- TaBO4 (I41/amd): r2SCAN αV/3 at 300 K (r2SCAN, full QHA) 3.1 ×10⁻⁶ K⁻¹, percentage of the positive CTE contribution offset by negative-Grüneisen modes at 300 K (r2SCAN) 2 %
- ScSbO4 (P21/c): r2SCAN αV/3 at 300 K (r2SCAN, full QHA) 3.9 ×10⁻⁶ K⁻¹, percentage of the positive CTE contribution offset by negative-Grüneisen modes at 300 K (r2SCAN) 2 %, phonon thermal conductivity divided by linear expansion coefficient at 300 K from r2SCAN 5.62 MW/m
- Ga7Fe16Sc6Si (Fm-3m): r2SCAN αV/3 at 300 K (r2SCAN, full QHA) 9.1 ×10⁻⁶ K⁻¹, percentage of the positive CTE contribution offset by negative-Grüneisen modes at 300 K (r2SCAN) 14 %, r2SCAN estimate of the isochoric thermal pressure slope dP_th/dT at high T 2.98 MPa/K
- Sn2ZrO6 (Pbcn): r2SCAN αV/3 at 300 K (r2SCAN, full QHA) 3.3 ×10⁻⁶ K⁻¹, percentage of the positive CTE contribution offset by negative-Grüneisen modes at 300 K (r2SCAN) 14 %
- alpha-Al2O3 (R-3c): r2SCAN αV/3 at 300 K (r2SCAN, full QHA) 5.7 ×10⁻⁶ K⁻¹, percentage of the positive CTE contribution offset by negative-Grüneisen modes at 300 K (r2SCAN) 0.00 %, phonon thermal conductivity divided by linear expansion coefficient at 300 K from r2SCAN 6.51 MW/m [observed: linear thermal expansion coefficient 8.3 10⁻⁶/K (α, 298 to 1273 K)]
- Mo6Ba4O19 (I23): r2SCAN αV/3 at 300 K (r2SCAN, full QHA) 5.9 ×10⁻⁶ K⁻¹, percentage of the positive CTE contribution offset by negative-Grüneisen modes at 300 K (r2SCAN) 1 %, r2SCAN estimate of the isochoric thermal pressure slope dP_th/dT at high T 2.49 MPa/K
- BN (Amm2): r2SCAN αV/3 at 300 K (r2SCAN, full QHA) 0.6 ×10⁻⁶ K⁻¹, percentage of the positive CTE contribution offset by negative-Grüneisen modes at 300 K (r2SCAN) 47 % [observed: BN (graphite-like, P63/mmc): linear thermal expansion coefficient 7.51 10⁻⁶/K (ceramic, 294 to 1255 K, hot-pressed, parallel to pressing direction)]
- AlBe2Ir5Hf2 (P4/mbm): r2SCAN αV/3 at 300 K (r2SCAN, full QHA) 7.4 ×10⁻⁶ K⁻¹, percentage of the positive CTE contribution offset by negative-Grüneisen modes at 300 K (r2SCAN) 0.00 %, thermal mismatch stress per kelvin on silicon (r2SCAN thermal expansion) 2.11 MPa/K